crystal, space group, functional, result, lab value
NaMo2O4, P-1, r²SCAN+rVV10, formation enthalpy -2.1 eV atom⁻¹, -
zinc-blende SrO, -, GGA-PBE, mass density 3.89 g cm⁻³; energy relative to the most stable decomposition products 144 meV/atom; cohesive energy 4.94 eV atom⁻¹, "SrO (Fm-3m): cohesive energy = 240.9 kcal/mol, or 5.223 eV per atom (experimental atomization energy per formula unit); SrO (cubic, Fm-3m): density = 5.1 g/cm³ (298 K)"